Simulation summary

| Crystal | Symmetry | Functional | R(450 nm) [%] | R(550 nm) [%] | R(633 nm) [%] | R(650 nm) [%] |
|---|---|---|---|---|---|---|
| GaPd14Sc | P4/mmm | DFT-r2SCAN | 59 | 60 | 65 | 66 |
| ScHf2Ni4Ge4 | Immm | DFT-r2SCAN | 49 | 48 | 50 | 51 |
| PtY4Se3 | I4/mmm | DFT-r2SCAN | 27 | 28 | 33 | 34 |
| Ga2AuBa | Cmcm | DFT-r2SCAN | 47 | 48 | 51 | 52 |
| InNi4Sc | F-43m | DFT-r2SCAN | 47 | 50 | 56 | 58 |
| Cs2Sc2Sb2S | I4/mmm | r2SCAN+rVV10 | 37 | 35 | 30 | 29 |
| Cu4RhNi4 | I4/mmm | DFT-r2SCAN | 59 | 64 | 69 | 70 |
| RhZr3Hf2 | Cmmm | DFT-r2SCAN | 53 | 56 | 60 | 61 |
| ZnAg11Ca | C2/m | DFT-r2SCAN | 81 | 86 | 87 | 88 |
| CuZrGeAs | P4/nmm | DFT-r2SCAN | 52 | 57 | 59 | 59 |
| NiIr2Sn4 | R-3m | DFT-r2SCAN | 50 | 51 | 50 | 50 |
| SnAu2Sc | Cmcm | DFT-r2SCAN | 58 | 59 | 62 | 62 |
| Al15ZrTb4 | R-3m | DFT-r2SCAN | 58 | 57 | 56 | 56 |
| Al4Mg3 | R-3m | DFT-r2SCAN | 86 | 85 | 83 | 83 |
| Sn2BiAgSe4 | P2/m | r2SCAN+rVV10 | 54 | 57 | 60 | 61 |
| La3Ni2Ga3 | C2/m | DFT-r2SCAN | 57 | 55 | 57 | 58 |